Calculated properties

Crystal, Symmetry, Theory, net spin moment [μB per atom]
HfTeS, C2/m, r²SCAN+rVV10, 0.00